Sc2SeTe2 in R3m, 2D sheet, 3-layer-thick film; PET-OMAD-S+D3(BJ) (machine-learned potential); cleavage energy: 0.66 J/m2
WReS3Te in P21/m, 2D sheet, 3-layer-thick film; r2SCAN+rVV10; cleavage energy: 0.39 J/m2
Nb2O5 in P21/m, sheet, 1 layer; PET-OMat-S+D3(BJ) (machine-learned potential); cleavage energy: 0.54 J/m2
Zn2AsBr in R3m, 2D sheet, 3-layer-thick film; PBE+D3(BJ); cleavage energy: 0.32 J/m2
WMoS2Se2 in Pm, 2D sheet, 2-layer-thick film; MACE-MPA-0+D3(BJ) (machine-learned potential); cleavage energy: 0.51 J/m2
CuSnS2 in P4mm, 2D sheet, 5-layer-thick film; rev-vdW-DF2 (remark: doubtful); cleavage energy: 0.59 J/m2
Sb2Te3 in R-3m, 2D sheet, 3-layer-thick film; PET-OMAD-S+D3(BJ) (machine-learned potential); cleavage energy: 0.82 J/m2
MgSn5O6 in Pmm2, 2D sheet, 1-layer; r2SCAN+D3(BJ); cleavage energy: 0.42 J/m2
Y2Se3 in R-3m, 2D sheet, 3-layer-thick film; PBE+D3(BJ); cleavage energy: 0.34 J/m2
gamma-InSe in R3m, 2D sheet, 1-layer; PBE+D3; cleavage energy: 0.29 J/m2
BiSbTe3 in R-3m, 2D sheet, 1-layer; PBE+D3(BJ); cleavage energy: 0.47 J/m2
MnGaAlSe4 in R3m, sheet, 2 layers; PBE+D3(BJ); cleavage energy: 0.43 J/m2